Computed values

Formula  System  Functional  Remark  Mean initial-state Zn 2p binding-energy shift (relative to the mean line inside the amorphous In3GaZn2O8) [eV]  Lowest initial-state Zn 2p binding-energy shift (relative to the mean line inside the amorphous In3GaZn2O8) [eV]  Highest initial-state Zn 2p binding-energy shift (relative to the mean line inside the amorphous In3GaZn2O8) [eV]
amorphous HfO2 on amorphous In3GaZn2O8  model's 3 Zn atoms bonded to five O in the amorphous In3GaZn2O8 in a stack  PBEsol on HSE06 geometries  atoms' shifts narrowly missed their lab check; one small model of the interface  -0.24  -0.28  -0.20